Task: estimate the DFT (r2SCAN) result for Ag4Zn2Al5 (space group C2/m) (remark: metallic, and in good metals electrons carry most of the heat).
Answer: bulk over shear modulus 2.10, longitudinal sound speed 4.91 km/s, transverse sound speed 2.65 km/s, mean sound speed 2.96 km/s, Debye temperature 346 K and minimum lattice thermal conductivity 0.88 W/(m K)

Task: estimate the DFT (r2SCAN) result for Hf4Ni3Rh (space group Pmm2).
Answer: shear modulus 33.0 GPa, Young's modulus 92.8 GPa, Poisson ratio 0.41, density 12.5 g/cm³, hydrostatic bulk modulus 164 GPa and universal anisotropy index 8.7

Q: What does DFT (r2SCAN) give for ThNiAs (space group I41md)?
A: The mean Bader charge (Th) is 1.76 e, the mean Bader charge (Ni) is -0.60 e and the mean Bader charge (As) is -1.16 e.

Task: estimate the DFT (r2SCAN) result for tetragonal Mg5Rh4Pt intermetallic (space group #123).
Answer: unscreened plasma energy of free electrons 6.13 eV, least unscreened plasma energy over polarisations 5.05 eV, lowest plasmon 15.37 eV, plasmonic quality −ε1/ε2 at 633 nm 0.59, sunlight absorbed by an opaque piece 30 % and daylight through a 10 nm film 33 %

Task: estimate the DFT (r2SCAN) result for NbCuGeSi (space group P4/nmm).
Answer: bulk modulus 161 GPa

Task: estimate the DFT (r2SCAN) result for Ba2Pd3PtSn4 (space group P-4m2).
Answer: electrons per atom (filled shells, Ba 5p) 6.0, band centre from the Fermi level (filled shells, Ba 5p) -13.45 eV, electrons per atom (filled shells, Pd 4d) 9.4, band centre from the Fermi level (filled shells, Pd 4d) -3.10 eV, electrons per atom (filled shells, Pt 5d) 9.2 and band centre from the Fermi level (filled shells, Pt 5d) -3.19 eV

Task: estimate the r2SCAN+rVV10 result for monoclinic YSbSe3 (space group #11).
Answer: field gradient Vzz (Y) 2.34 ×10²¹ V/m², field gradient's asymmetry (Y) 0.22, field gradient Vzz (Sb) -9.81 ×10²¹ V/m², field gradient's asymmetry (Sb) 0.00, quadrupole coupling size (Sb) 129 MHz and highest NQR line (Sb) 38.7 MHz

Q: What does DFT (r2SCAN) give for rhombohedral ZrCu4ZnAl2 intermetallic (space group #166)?
A: The volume is 14.1 Å³ per atom.

Q: What does DFT (r2SCAN) give for hexagonal Ca2Au6Zn9 intermetallic (space group #191)?
A: The colour CIELAB (L*) is 88, the colour CIELAB (a*) is 3, the colour CIELAB (b*) is 5 and the colour CIELAB (C*) is 6.

Q: What does DFT (r2SCAN) give for orthorhombic CaLaRh2As2 (calcium lanthanum rhodium arsenide) (space group #44)?
A: The resistivity times mean free path along worst axis is 30.0 ×10⁻¹⁶ Ω m².

Task: estimate the DFT (r2SCAN) result for cubic TiFe4Pd intermetallic (space group #216).
Answer: mean Bader charge (Ti) 1.42 e, mean Bader charge (Fe) -0.16 e and mean Bader charge (Pd) -0.79 e

Q: What does DFT (r2SCAN) give for tetragonal TaAu4Zn5 intermetallic (space group #123)?
A: The interband ε2 (0.5 eV) is 98, the interband ε2 (0.75 eV) is 59, the interband ε2 (1 eV) is 36, the interband ε2 (1.25 eV) is 22, the interband ε2 (1.5 eV) is 18 and the interband ε2 (2 eV) is 18.

Q: What does hybrid DFT (HSE06) give for Rb2MnI4 (space group P21/m)?
A: The sizes of the largest moments within atomic spheres (Mn) is 4.50 μB.

Q: What does DFT (r2SCAN) give for hexagonal Ti5Te (titanium telluride) (space group #189)?
A: The sizes of spin moments (with spin-orbit coupling, Ti) is 0.11 μB and the net spin moment (with spin-orbit coupling) is 0.10 μB per formula unit.

Task: estimate the r2SCAN+SOC result for SrAl2O4 (space group P21).
Answer: valence spin splitting 0.00 meV and conduction spin splitting 0.00 meV

Q: What does DFT (r2SCAN) give for Zr4InC2Se (space group P-6m2)?
A: The formation energy is -1.11 eV per atom.